Compound & Space group & Case & Theory & Remark & Result \\
\hline
TaNiP2 & P63/mmc & - & r2SCAN meta-GGA & - & electronic DOS in a window of about ±0.2 eV centered on the Fermi energy 0.394 states/eV per atom \\
Pt3SnTiSe10 & P3m1 & at 1.5 GPa & HSE06+D3(BJ) & - & calculated band-gap energy 0.0 eV \\
Pd5Ti & Cmmm & - & MACE-MPA-0 (machine-learned potential) & - & cell volume per atom 15 Å3/atom \\
Cu8NiTi3 & P-3m1 & - & r2SCAN meta-GGA & - & heat of formation 0.0 eV per atom \\
PdNi2Ga & P4/mmm & - & HSE06 hybrid DFT & doubtful: it relaxed to a cell whose proportions differ from the given one's by over 8% & cell volume per atom 13 Å3/atom \\
Al2Ga2P3Sb & R3m & - & PET-OMat-S (machine-learned potential) & - & cell volume per atom 23 Å3/atom \\
K3Ag3Sb2 & R-3m & - & r2SCAN meta-GGA & - & calculated band-gap energy 1.5 eV \\
Pd2ZrCeSb2 & C2/m & - & HSE06 hybrid DFT & - & calculated band-gap energy 0.0 eV \\
Al3In4N2Sb5 & R3m & - & r2SCAN meta-GGA & - & frequency of the lowest Γ-point optical mode (negative values denote imaginary frequencies) -181.5 cm⁻¹ \\
In2ZnLi2Se4S & Cm & - & r2SCAN meta-GGA & - & heat of formation -1.0 eV per atom \\
SnTe2 & P63/mmc & - & r²SCAN+rVV10+SOC & - & cell volume per atom 31 Å3/atom \\
α-KrF2 & I4/mmm & - & HSE06+BSE & - & binding energy of the lowest Q = 0 exciton 4.779 eV; spectral position of the lowest-energy bright exciton 4.483 eV \\
Heusler InPd2Sc & Fm-3m & - & DFT (PBEsol) & without LO-TO splitting & top zone-centre optical mode 214 cm⁻¹ \\
SrAu2Zn & R-3m & - & SevenNet-l3i5 (machine-learned potential) & without LO-TO splitting & top zone-centre optical mode 137 cm⁻¹ \\
ZnPt3V2 & P4/mmm & +1.5% uniaxial strain along [001] & HSE06 hybrid DFT & - & frequency of the lowest Γ-point optical mode (negative values denote imaginary frequencies) 64.81 cm⁻¹ \\
AgKC2 & P4/mmm & -0.75% biaxial strain in the (110) plane & DFT-LDA & - & strain energy 1.776 meV per atom; direction-averaged in-plane stress σip (positive for tension) -1.624 GPa \\
Ca2SnSe3 & P-3m1 & - & DSH & - & calculated band-gap energy 2.1 eV \\
GaAu2BaGe & I-4m2 & - & LDA+SOC & - & calculated band-gap energy 0.0 eV \\
Al8CoSc2 & P4/mmm & - & MACE-MPA-0 (machine-learned potential) & - & elastic stiffness c44 78.23 GPa; ν_VRH 0.230; speed of sound (longitudinal, polycrystalline) 7.660 km s⁻¹; S-wave velocity of the polycrystalline material 4.536 km s⁻¹; Debye characteristic temperature from elastic data 587.1 K \\
HfIn2Br6 & C2/m & - & DFT (PBEsol) & doubtful & average electron effective mass 1.27 mₑ \\
YLiTe2 & I41/amd & - & mBEEF & - & average electron effective mass 0.37 mₑ \\
AlNiCrTi & F-43m & -2.4% uniaxial strain along [001] & DFT-LDA & - & net magnetic moment μ 0.6 μB per atom \\
GaAuHf & F-43m & +3% biaxial strain in the (001) plane & r2SCAN meta-GGA & - & calculated direct gap Eg,dir 0.945 eV \\
HfYB4 & P6/mmm & - & HSE06 hybrid DFT & - & heat of formation -0.9 eV per atom \\